Calculated properties

Formula, Symmetry, System, Functional, Remark, Surface energy [J/m2]
BiGa2KNaSb7 (010) surface, "Pmn21, no. 31", -, r2SCAN+rVV10, -, 0.7
NaAl(CN2)2, Pnnm, (011) surface, r²SCAN, -, 0.3
PaSn4 (110) surface, "I4/m, no. 87", -, GGA-PBEsol, -, 0.8
BeGaAlO4, Pnma, (100) surface, r²SCAN, -, 1.8
TlPb2LaSnSe4S, P63mc, (0001) surface, r²SCAN, -, 0.2
Ga2GeN4Zn (100) surface, "I-4, no. 82", -, r²SCAN, -, 2.8
La14O45Ti12 (110) surface, "P1, no. 1", -, r²SCAN, -, 1.2
CdCu2GeSTe3 (010) surface, "Cm, no. 8", -, r2SCAN+rVV10, -, 0.6
BaO6Ru2 (10-12) surface, "P-31m, no. 162", -, r²SCAN, -, 0.8
MgPdSn (331) surface, "F-43m, no. 216", -, GGA-PBEsol, -, 1.0
FNdO (101) surface, "Pnma, no. 62", -, r2SCAN+rVV10, -, 1.2
Be3MgSe4 (210) surface, "P-43m, no. 215", -, r2SCAN+rVV10, -, 0.7
Be6B2S, Immm, (011) surface, r²SCAN, -, 1.0
CaMnAlF7, P2/m, (011) surface, GGA-PBEsol, -, 0.4
CuGe6Ni3 (211) surface, "I4/mmm, no. 139", ISPIN = 1, r²SCAN, perhaps lowered by a distortion, 0.7
H3NiSr (111) surface, "Pm-3m, no. 221", ISPIN = 1, r²SCAN, -, 0.9